Relaxed structures from a DFT study of N on O's site next to Zn on Ga's site in InGaZnO4 (P2/m)

They can include metastable forms and reference structures, such as a clean host or a free molecule. Learned potentials proposed many of the starting structures, and made any amorphous part.

A periodic cell (Ga23In24NO95Zn25, charge -1, net moment 1 μB), relaxed in HSE06:
168
Lattice="-6.6269 -7.6318 8.5523 -6.6422 7.5823 -8.6074 -3.3892 -9.5682 -8.6349" pbc="T T T"
O -9.959 -2.027 -14.992
Ga -8.356 -2.924 -14.748
O -13.335 -5.793 -12.841
O -6.712 -5.774 -12.805
O -8.358 -2.92 -12.794
O -10.001 -5.767 -12.704
O -11.648 -2.912 -12.685
O -10.014 -0.07 -12.658
O -8.318 2.796 -12.663
In -11.676 -4.832 -11.71
In -8.36 -4.821 -11.694
In -10.008 -1.97 -11.652
In -6.694 -1.961 -11.677
In -8.35 0.888 -11.635
O -11.692 -6.747 -10.717
O -6.723 -3.874 -10.68
O -8.374 -6.72 -10.576
O -10.011 -3.878 -10.559
O -8.342 -1.04 -10.639
Ga -13.355 -9.613 -8.663
Zn -11.67 -6.741 -8.729
Zn -6.698 -3.853 -8.697
Zn -8.338 -1.01 -8.666
Ga -6.719 -9.584 -8.626
Ga -14.982 -6.747 -8.618
Ga -8.376 -6.735 -8.63
Zn -5.043 -6.704 -8.632
Ga -10.021 -3.885 -8.618
Ga -5.031 -1.005 -8.597
Ga -6.68 1.851 -8.592
O -13.353 -7.741 -8.484
O -6.785 -7.71 -8.447
O -8.409 -4.853 -8.416
O -10.059 -2.004 -8.404
O -6.718 3.731 -8.394
O -9.971 -7.657 -8.328
O -11.619 -4.806 -8.321
O -4.997 -4.736 -8.32
O -6.628 -1.921 -8.281
O -8.279 0.931 -8.286
O -14.988 -6.754 -6.569
O -13.382 -9.629 -6.492
O -6.738 -9.596 -6.462
O -8.4 -6.749 -6.455
O -10.042 -3.9 -6.456
O -11.69 -1.038 -6.456
O -9.955 -9.55 -6.364
O -11.602 -6.703 -6.356
O -5.041 -6.63 -6.373
O -13.249 -3.85 -6.353
O -3.411 -3.874 -6.427
O -5.05 -1.011 -6.425
O -6.698 1.843 -6.434
O -8.348 4.694 -6.439
O -6.625 -3.808 -6.321
O -8.265 -0.962 -6.335
O -9.915 1.891 -6.34
O -4.914 4.758 -6.313
Ga -8.337 -10.516 -6.167
Ga -9.994 -7.67 -6.161
Ga -11.643 -4.825 -6.162
Zn -11.678 -10.539 -6.104
Zn -5.022 -10.512 -6.071
Zn -13.341 -7.687 -6.105
Zn -6.678 -7.653 -6.063
Zn -8.33 -4.816 -6.069
Ga -5.016 -4.793 -6.131
Zn -9.983 -1.962 -6.07
Ga -6.65 -1.933 -6.133
Ga -8.299 0.922 -6.136
Zn -6.639 3.787 -6.054
Zn -3.375 -7.655 -6.027
Zn -3.346 -1.942 -6.043
Zn -4.991 0.925 -6.043
O -8.348 -10.525 -4.224
O -10 -7.679 -4.215
O -11.645 -4.831 -4.218
O -5.015 -4.791 -4.174
O -13.296 -1.977 -4.223
O -6.661 -1.935 -4.188
O -8.305 0.917 -4.198
O -9.996 -13.387 -4.108
O -11.645 -10.528 -4.117
O -13.302 -7.672 -4.11
O -6.659 -7.647 -4.067
O -8.305 -4.798 -4.079
O -9.953 -1.946 -4.087
O -3.318 -1.916 -4.056
O -11.605 0.915 -4.08
O -4.964 0.945 -4.059
In -11.67 -12.446 -3.112
In -8.348 -12.431 -3.106
In -10.001 -9.582 -3.107
In -6.681 -9.564 -3.087
In -11.655 -6.732 -3.108
In -8.332 -6.717 -3.083
In -13.302 -3.88 -3.115
In -9.98 -3.864 -3.091
In -6.66 -3.845 -3.074
In -3.347 -3.835 -3.063
In -11.628 -1.008 -3.085
In -8.31 -0.99 -3.079
In -4.991 -0.975 -3.062
In -9.956 1.869 -3.078
In -6.638 1.882 -3.071
In -5.015 -6.699 -3.04
In -1.674 -0.969 -3.042
In -3.321 1.892 -3.04
O -11.718 -14.349 -2.128
O -6.701 -11.48 -2.101
O -8.363 -8.635 -2.088
O -10.01 -5.784 -2.093
O -11.655 -2.94 -2.105
O -5.023 -2.888 -2.062
O -6.667 -0.036 -2.071
O -8.312 -14.313 -2.015
O -10.002 -11.474 -1.999
O -11.651 -8.632 -1.985
O -13.299 -5.78 -1.98
O -3.375 -5.723 -2.029
O -8.312 -2.897 -1.961
O -9.949 -0.046 -1.977
O -5.04 -8.617 -1.922
O -6.671 -5.748 -1.946
O -1.679 -2.886 -1.937
O -3.334 -0.018 -1.939
Ga -10.012 -11.49 -0.051
Zn -6.68 -11.465 -0.114
Zn -8.333 -8.619 -0.103
Zn -9.975 -5.769 -0.107
Zn -3.35 -5.731 -0.056
Zn -11.62 -2.919 -0.118
Zn -4.994 -2.875 -0.078
Zn -13.264 -0.057 -0.058
Zn -6.639 -0.024 -0.084
N -9.97 -15.269 0.023
Ga -5.033 -8.612 0.005
Ga -6.677 -5.754 -0.003
Ga -8.32 -2.901 -0.016
Ga -1.69 -2.877 0.007
O -8.388 -12.422 0.131
O -10.049 -9.604 0.165
O -11.695 -6.755 0.163
O -5.067 -6.728 0.2
O -6.709 -3.872 0.187
O -11.535 -1.002 0.248
O -8.35 -1.021 0.182
O -1.74 -1.01 0.185
O -6.631 -9.536 0.307
O -8.272 -6.684 0.285
O -9.911 -3.835 0.277
O -3.291 -3.793 0.322
O -4.934 -0.939 0.313
O -6.698 -5.764 2.143
O -8.339 -2.912 2.141
O -9.899 -5.72 2.242
O -8.258 -8.571 2.251
O -4.921 -2.832 2.27
Ga -6.648 -9.553 2.447
Ga -9.935 -3.838 2.446
Zn -8.333 -12.443 2.502
Ga -8.29 -6.692 2.463
Zn -6.635 -3.828 2.549
Ga -3.305 -3.803 2.467
Zn -4.993 -6.682 2.551
O -8.296 -6.692 4.396
In -6.628 -5.73 5.569
O -6.657 -7.68 6.502

A periodic cell (Ga23In24NO95Zn25, charge -1, net moment 1 μB), relaxed in HSE06:
168
Lattice="-6.6269 -7.6318 8.5523 -6.6422 7.5823 -8.6074 -3.3892 -9.5682 -8.6349" pbc="T T T"
O -9.992 -1.924 -14.896
Ga -8.37 -2.928 -14.779
O -13.343 -5.812 -12.821
O -6.704 -5.791 -12.79
O -8.385 -2.936 -12.804
O -10.02 -0.057 -12.782
O -10.002 -5.773 -12.698
O -11.662 -2.926 -12.685
O -8.317 2.824 -12.66
In -11.673 -4.837 -11.694
In -8.36 -4.826 -11.697
In -10.009 -1.975 -11.693
In -8.339 0.894 -11.678
O -11.672 -6.728 -10.697
O -6.716 -3.869 -10.693
O -8.358 -1.028 -10.69
O -8.358 -6.726 -10.566
O -10.008 -3.874 -10.564
Zn -11.683 -6.74 -8.715
Zn -5.039 -6.715 -8.686
Zn -6.691 -3.858 -8.712
Zn -8.333 -1.012 -8.706
Zn -13.369 -9.617 -8.578
Ga -6.725 -9.59 -8.623
Ga -8.372 -6.737 -8.626
Ga -10.016 -3.881 -8.626
Ga -5.038 -1.003 -8.622
Ga -6.678 1.85 -8.6
O -6.759 -7.708 -8.425
O -13.398 -7.641 -8.401
O -8.402 -4.852 -8.423
O -10.05 -1.999 -8.425
O -6.725 3.728 -8.399
O -9.968 -7.659 -8.318
O -11.615 -4.794 -8.316
O -4.989 -4.774 -8.298
O -6.628 -1.928 -8.301
O -8.277 0.922 -8.306
O -6.745 -9.596 -6.453
O -15.054 -6.752 -6.453
O -8.385 -6.744 -6.465
O -10.033 -3.892 -6.467
O -11.687 -1.043 -6.475
O -6.686 1.839 -6.466
O -13.39 -9.632 -6.391
O -3.415 -3.858 -6.43
O -13.249 -3.841 -6.359
O -8.262 -0.965 -6.351
O -5.057 -1.012 -6.432
O -9.908 1.887 -6.356
O -8.348 4.692 -6.429
O -9.941 -9.547 -6.345
O -11.587 -6.691 -6.348
O -4.978 -6.663 -6.335
O -6.616 -3.813 -6.331
O -4.918 4.735 -6.272
Ga -8.341 -10.525 -6.164
Ga -9.986 -7.669 -6.167
Ga -11.633 -4.815 -6.164
Zn -11.674 -10.554 -6.147
Zn -5.042 -10.518 -6.069
Zn -13.33 -7.684 -6.146
Zn -6.686 -7.663 -6.064
Ga -3.367 -7.637 -6.123
Zn -8.33 -4.809 -6.073
Ga -5.008 -4.785 -6.131
Zn -9.977 -1.956 -6.071
Ga -6.654 -1.932 -6.135
Ga -8.287 0.919 -6.142
Zn -3.352 -1.925 -6.046
Zn -4.989 0.922 -6.047
Zn -6.638 3.771 -6.047
O -8.344 -10.535 -4.217
O -9.99 -7.673 -4.219
O -11.646 -4.818 -4.222
O -5.012 -4.795 -4.187
O -13.291 -1.963 -4.212
O -6.664 -1.938 -4.189
O -8.259 0.941 -4.229
O -9.993 -13.386 -4.116
O -11.632 -10.537 -4.132
O -13.294 -7.657 -4.13
O -6.656 -7.652 -4.078
O -8.302 -4.805 -4.09
O -9.962 -1.962 -4.101
O -3.317 -1.914 -4.059
O -11.616 0.912 -4.096
O -4.95 0.945 -4.066
In -13.324 -9.595 -3.184
In -11.669 -12.446 -3.132
In -8.355 -12.434 -3.104
In -10.005 -9.582 -3.121
In -6.686 -9.571 -3.083
In -11.651 -6.726 -3.117
In -8.333 -6.715 -3.088
In -5.015 -6.701 -3.062
In -13.297 -3.874 -3.1
In -9.977 -3.858 -3.089
In -6.662 -3.849 -3.079
In -3.345 -3.832 -3.054
In -11.634 -1.012 -3.053
In -8.299 -0.987 -3.057
In -4.987 -0.975 -3.068
In -6.634 1.877 -3.07
In -1.677 -0.965 -3.048
In -9.944 1.869 -3.049
In -3.318 1.888 -3.04
O -11.692 -14.36 -2.119
O -6.713 -11.488 -2.089
O -8.364 -8.637 -2.095
O -10.008 -5.782 -2.098
O -3.369 -5.749 -2.061
O -11.662 -2.951 -2.087
O -5.018 -2.896 -2.067
O -6.623 -0.032 -2.069
O -8.377 -14.311 -1.986
O -10.008 -11.479 -1.99
O -11.658 -8.636 -2.008
O -5.018 -8.612 -1.955
O -13.301 -5.78 -1.991
O -6.664 -5.757 -1.958
O -8.298 -2.933 -1.965
N -9.943 -0.035 -2.048
O -1.681 -2.867 -1.931
O -3.324 -0.017 -1.93
Ga -10.02 -11.483 -0.051
Zn -6.685 -11.475 -0.104
Zn -8.332 -8.619 -0.111
Zn -9.975 -5.758 -0.111
Zn -3.34 -5.735 -0.073
Zn -11.625 -2.904 -0.101
Zn -4.993 -2.881 -0.08
Zn -6.642 -0.033 -0.087
Ga -8.366 -14.329 -0.046
Ga -5.025 -8.616 -0.013
Ga -6.669 -5.764 -0.013
Ga -8.309 -2.908 -0.023
Ga -1.685 -2.873 0.013
O -11.691 -6.76 0.142
O -8.412 -12.443 0.171
O -10.054 -9.602 0.156
O -5.057 -6.734 0.18
O -6.697 -3.888 0.193
O -8.284 -1.064 0.222
O -1.733 -0.995 0.223
O -9.963 -15.259 0.265
O -6.627 -9.535 0.281
O -8.27 -6.685 0.278
O -9.914 -3.827 0.282
O -3.284 -3.796 0.309
O -4.926 -0.947 0.32
O -11.664 -1.022 0.375
O -6.688 -5.78 2.14
O -8.254 -8.576 2.244
O -9.898 -5.728 2.233
O -8.336 -2.943 2.17
O -4.91 -2.841 2.276
Ga -8.288 -6.694 2.448
Zn -8.332 -12.407 2.511
Ga -6.64 -9.544 2.453
Zn -4.98 -6.691 2.542
Ga -9.936 -3.847 2.451
Zn -6.628 -3.839 2.534
Ga -3.302 -3.816 2.479
O -8.3 -6.694 4.386
In -6.626 -5.732 5.524
O -6.686 -7.645 6.521
Zn -6.633 -7.632 8.506

A periodic cell (Ga23In24NO95Zn25, charge -2), relaxed in HSE06:
168
Lattice="-6.6269 -7.6318 8.5523 -6.6422 7.5823 -8.6074 -3.3892 -9.5682 -8.6349" pbc="T T T"
Zn -10.021 -1.991 -17.217
O -9.948 -2.012 -15.065
Ga -8.355 -2.917 -14.76
O -13.31 -5.781 -12.859
O -6.7 -5.772 -12.78
O -8.375 -2.906 -12.812
O -10.004 -5.76 -12.722
O -11.635 -2.9 -12.703
O -8.325 2.789 -12.683
O -9.998 -0.076 -12.643
In -11.667 -4.822 -11.721
In -8.36 -4.818 -11.714
In -6.696 -1.958 -11.69
In -10.004 -1.966 -11.646
In -8.35 0.887 -11.637
O -11.677 -6.74 -10.726
O -6.768 -3.845 -10.688
O -8.406 -6.703 -10.59
O -5.14 -6.717 -10.61
O -10.013 -3.872 -10.561
O -8.334 -1.037 -10.632
Zn -11.677 -6.744 -8.741
Zn -6.699 -3.847 -8.687
Zn -8.338 -1.008 -8.664
O -6.843 -7.758 -8.553
Ga -14.975 -6.755 -8.62
Ga -8.386 -6.748 -8.634
O -4.977 -4.675 -8.576
Ga -10.02 -3.89 -8.621
Ga -5.028 -0.995 -8.601
Ga -6.679 1.857 -8.592
O -13.344 -7.763 -8.484
Zn -5.023 -6.697 -8.523
O -8.415 -4.859 -8.415
O -10.061 -2.005 -8.394
O -6.715 3.737 -8.393
O -9.99 -7.668 -8.334
O -11.622 -4.807 -8.324
O -6.627 -1.902 -8.278
O -8.281 0.938 -8.279
O -14.991 -6.779 -6.622
O -13.368 -9.64 -6.482
O -6.754 -9.596 -6.475
O -8.406 -6.766 -6.468
N -5.034 -6.649 -6.523
O -10.039 -3.908 -6.453
O -3.448 -3.871 -6.458
O -8.348 4.708 -6.453
O -9.966 -9.556 -6.355
O -11.606 -6.705 -6.356
O -13.256 -3.856 -6.354
O -6.602 -3.809 -6.35
O -11.692 -1.026 -6.439
O -5.051 -0.998 -6.418
O -6.697 1.847 -6.436
O -8.264 -0.964 -6.334
O -9.926 1.885 -6.326
O -4.902 4.759 -6.309
Ga -8.342 -10.52 -6.177
Ga -9.996 -7.674 -6.169
Ga -11.647 -4.828 -6.168
Zn -11.674 -10.56 -6.078
Zn -5.025 -10.482 -6.089
Zn -13.347 -7.692 -6.118
Zn -6.62 -7.623 -6.076
Ga -5.017 -4.86 -6.083
Zn -8.305 -4.833 -6.088
Zn -9.984 -1.967 -6.076
Ga -6.642 -1.941 -6.142
Zn -3.349 -1.947 -6.058
Ga -8.3 0.922 -6.142
Zn -6.639 3.798 -6.067
Zn -3.442 -7.617 -6.036
Zn -4.985 0.934 -6.037
O -8.332 -10.515 -4.239
O -10.003 -7.674 -4.219
O -11.647 -4.834 -4.222
O -13.292 -1.99 -4.227
O -6.662 -1.945 -4.193
O -8.299 0.914 -4.205
O -11.643 -10.548 -4.094
O -13.303 -7.67 -4.118
O -6.664 -7.648 -4.052
O -8.3 -4.797 -4.089
O -5.015 -4.784 -4.135
O -9.954 -1.946 -4.092
O -3.317 -1.935 -4.07
O -4.96 0.948 -4.056
O -10.006 -13.421 -4.01
O -11.634 0.936 -4.013
In -8.327 -12.415 -3.129
In -9.992 -9.573 -3.123
In -6.676 -9.557 -3.098
In -11.654 -6.732 -3.11
In -8.328 -6.715 -3.084
In -13.307 -3.884 -3.127
In -9.978 -3.869 -3.102
In -6.663 -3.849 -3.053
In -3.346 -3.838 -3.056
In -11.628 -1.013 -3.082
In -8.306 -0.996 -3.085
In -4.991 -0.983 -3.078
In -1.677 -0.974 -3.055
In -9.938 1.874 -3.091
In -6.632 1.885 -3.077
In -11.66 -12.44 -2.987
In -5.012 -6.704 -3.044
In -3.321 1.888 -2.996
O -6.678 -11.46 -2.106
O -8.359 -8.63 -2.089
O -10.008 -5.783 -2.096
O -11.651 -2.954 -2.11
O -5.022 -2.885 -2.056
O -6.667 -0.041 -2.078
O -8.191 -14.243 -2.001
O -9.928 -11.424 -2.02
O -11.651 -8.624 -1.988
O -13.302 -5.779 -1.981
O -3.369 -5.725 -2.02
O -8.318 -2.901 -1.962
O -9.933 -0.052 -1.982
O -3.348 -0.065 -1.953
O -5.035 -8.619 -1.913
O -6.67 -5.753 -1.941
O -1.681 -2.901 -1.936
O -9.89 -15.276 -0.283
Ga -10.003 -11.457 -0.062
Zn -6.686 -11.467 -0.122
Zn -8.324 -8.601 -0.107
Zn -9.965 -5.767 -0.103
Zn -11.609 -2.921 -0.124
Zn -5.01 -2.893 -0.073
Zn -6.642 -0.031 -0.091
Ga -5.034 -8.607 0.013
Ga -6.681 -5.759 0.009
Zn -3.36 -5.734 -0.049
Ga -8.314 -2.915 -0.007
Ga -1.692 -2.869 0.008
Ga -9.944 -0.059 -0.037
Ga -3.359 -0.034 0.002
O -8.394 -12.419 0.146
O -10.037 -9.568 0.175
O -11.693 -6.743 0.162
O -5.07 -6.728 0.203
O -6.711 -3.883 0.171
O -11.514 -1.004 0.242
O -8.341 -1.039 0.184
O -1.752 -1.003 0.183
O -6.631 -9.534 0.319
O -8.272 -6.681 0.283
O -9.908 -3.838 0.282
O -3.295 -3.794 0.332
O -4.957 -0.968 0.324
O -6.701 -5.762 2.155
O -8.322 -2.93 2.153
O -8.253 -8.559 2.274
O -9.887 -5.718 2.258
O -4.943 -2.851 2.296
Ga -6.65 -9.556 2.446
Zn -8.366 -12.459 2.469
Ga -8.283 -6.686 2.536
Ga -9.924 -3.838 2.483
Ga -3.305 -3.798 2.458
Zn -5.012 -6.675 2.62
Zn -6.645 -3.851 2.658
O -8.293 -6.688 4.451
In -6.599 -5.717 5.853
O -6.66 -7.761 6.534
